Computed values

| Crystal | Symmetry | Method | Result |
|---|---|---|---|
| Ce2Mg17Ru4 | I-42m | DFT-r2SCAN | EFG Vzz (Ru) 15.7 ×10²¹ V/m²; EFG asymmetry parameter η at the Ru site 0.08; abs(CQ) for Ru 175 MHz; maximum ruthenium nuclear quadrupole resonance (NQR) frequency 52.4 MHz |
| Ba5(BO3)3Br | C2221 | DFT-r2SCAN | EFG Vzz (Br) -2.62 ×10²¹ V/m²; EFG asymmetry parameter η at the Br site 0.05; abs(CQ) for Br 19.6 MHz; maximum bromine nuclear quadrupole resonance (NQR) frequency 9.78 MHz |
| La4Co3Ni | Pmm2 | DFT-r2SCAN | EFG Vzz (Ni) 2.69 ×10²¹ V/m²; EFG asymmetry parameter η at the Ni site 0.85; abs(CQ) for Ni 10.5 MHz; maximum nickel nuclear quadrupole resonance (NQR) frequency 5.87 MHz |
| La3NiGa5 | P-62m | DFT-r2SCAN | EFG Vzz (La) -6.40 ×10²¹ V/m²; EFG asymmetry parameter η at the La site 0.78; abs(CQ) for La 31.9 MHz; maximum lanthanum nuclear quadrupole resonance (NQR) frequency 6.38 MHz; EFG Vzz (Ni) 2.75 ×10²¹ V/m²; EFG asymmetry parameter η at the Ni site 0.00 |
| BaCoRuO6 | P312 | r2SCAN+U | EFG Vzz (Ba) -5.86 ×10²¹ V/m²; EFG asymmetry parameter η at the Ba site 0.00; abs(CQ) for Ba 33.4 MHz; maximum barium nuclear quadrupole resonance (NQR) frequency 16.7 MHz; EFG Vzz (Co) 1.25 ×10²¹ V/m²; EFG asymmetry parameter η at the Co site 0.00 |
| TaFe2Pt8 | C2/m | DFT-r2SCAN | EFG Vzz (Ta) -3.19 ×10²¹ V/m²; EFG asymmetry parameter η at the Ta site 0.81; abs(CQ) for Ta 244 MHz; maximum tantalum nuclear quadrupole resonance (NQR) frequency 48.7 MHz; EFG Vzz (Fe) 0.91 ×10²¹ V/m²; EFG asymmetry parameter η at the Fe site 0.80 |
| Mo2Al8Si | C2/m | DFT-r2SCAN | EFG Vzz (Mo) 4.17 ×10²¹ V/m²; EFG asymmetry parameter η at the Mo site 0.33; abs(CQ) for Mo 2.22 MHz; maximum molybdenum nuclear quadrupole resonance (NQR) frequency 0.651 MHz; EFG Vzz (Si) -10.0 ×10²¹ V/m²; EFG asymmetry parameter η at the Si site 0.12 |
| Nb5S2 | C2/c | DFT-r2SCAN | EFG Vzz (S) 1.62 ×10²¹ V/m²; EFG asymmetry parameter η at the S site 0.37; abs(CQ) for S 2.73 MHz; maximum sulfur nuclear quadrupole resonance (NQR) frequency 1.39 MHz |
| Zr5O2N | C2/c | DFT-r2SCAN | EFG Vzz (O) -1.80 ×10²¹ V/m²; EFG asymmetry parameter η at the O site 0.55; abs(CQ) for O 1.11 MHz; maximum oxygen nuclear quadrupole resonance (NQR) frequency 0.317 MHz; EFG Vzz (N) -0.64 ×10²¹ V/m²; EFG asymmetry parameter η at the N site 0.62 |
| YIn2Sn | I-4m2 | DFT-r2SCAN | EFG Vzz (Y) -0.81 ×10²¹ V/m²; EFG asymmetry parameter η at the Y site 0.00; EFG Vzz (Sn) -7.86 ×10²¹ V/m²; EFG asymmetry parameter η at the Sn site 0.00 |
| SrRh2Zn2B | P4/mmm | DFT-r2SCAN | EFG Vzz (Sr) -5.99 ×10²¹ V/m²; EFG asymmetry parameter η at the Sr site 0.00; abs(CQ) for Sr 44.2 MHz; maximum strontium nuclear quadrupole resonance (NQR) frequency 7.37 MHz; EFG Vzz (Rh) -4.13 ×10²¹ V/m²; EFG asymmetry parameter η at the Rh site 0.66 |
| CaLa5Te8 | I-4 | r2SCAN+rVV10 | EFG Vzz (Ca) 1.70 ×10²¹ V/m²; EFG asymmetry parameter η at the Ca site 0.00; abs(CQ) for Ca 1.68 MHz; maximum calcium nuclear quadrupole resonance (NQR) frequency 0.360 MHz |
| La8PtAg2 | C2/m | DFT-r2SCAN | EFG Vzz (Ag) 9.43 ×10²¹ V/m²; EFG asymmetry parameter η at the Ag site 0.43 |
| CuNiMnSe3 | P21/m | r2SCAN+rVV10 | EFG Vzz (Cu) 1.49 ×10²¹ V/m²; EFG asymmetry parameter η at the Cu site 0.42; abs(CQ) for Cu 7.90 MHz; maximum copper nuclear quadrupole resonance (NQR) frequency 4.06 MHz; EFG Vzz (Ni) 1.82 ×10²¹ V/m²; EFG asymmetry parameter η at the Ni site 0.60 |
| Sc2W2C3 | C2/m | DFT-r2SCAN | EFG Vzz (Sc) -3.32 ×10²¹ V/m²; EFG asymmetry parameter η at the Sc site 0.48; abs(CQ) for Sc 17.7 MHz; maximum scandium nuclear quadrupole resonance (NQR) frequency 3.70 MHz; EFG Vzz (W) -30.2 ×10²¹ V/m²; EFG asymmetry parameter η at the W site 0.40 |
| La2Ni3Ga6 | P-62m | DFT-r2SCAN | EFG Vzz (La) -4.71 ×10²¹ V/m²; EFG asymmetry parameter η at the La site 0.00; abs(CQ) for La 23.4 MHz; maximum lanthanum nuclear quadrupole resonance (NQR) frequency 5.02 MHz; EFG Vzz (Ni) -1.48 ×10²¹ V/m²; EFG asymmetry parameter η at the Ni site 0.07 |